Calculated properties

## Sc-terminated ScSi(010) with one Si atom 0.4 Å below the surface replaced by Sn, b > a > c
rev-vdW-DF2 results
remark: this method missed its lab check on pure metals; reference state: run without spin, though it may be magnetic
segregation energy relative to the equivalent site 5.4 Å below the surface (negative if this site is favored): -0.58 eV

## Nb_Ti in Ti(0001) (site depth 2.2 Å)
BEEF-vdW on rescaled rev-vdW-DF2 geometries results
remark: the same calculation in rev-vdW-DF2 missed its lab check on pure metals; magnetic, but relaxed without spin; reference state: magnetic, but relaxed without spin
segregation energy relative to the equivalent site 4.5 Å below the surface (negative if this site is favored): 0.01 eV

## Sc_Ni in the outermost plane of δ-Ni2Si(100) (Ni termination), cell edges b₀ < a₀ < c₀
r²SCAN+rVV10 on rescaled rev-vdW-DF2 geometries results
remark: the same calculation in rev-vdW-DF2 missed its lab check on pure metals
segregation energy relative to the equivalent site 4.4 Å below the surface (negative if this site is favored): -1.48 eV

## Re (P6_3/mmc, #194), Ir substituting for Re at the I2 intrinsic stacking fault on (0001)
r2SCAN meta-GGA results
remark: not checked against measurements
E_seg at the site nearest the fault plane, negative for binding: 0.301 eV
ΔE_seg (most favorable site near the fault, negative = segregation favored): -0.003 eV

## CoSi(100) slab with one Rh atom substituted at the Si site 3.0 Å below its Co/Si-terminated surface
rev-vdW-DF2 results
remark: this method missed its lab check on pure metals
segregation energy relative to the equivalent site 4.4 Å below the surface (negative if this site is favored): -0.07 eV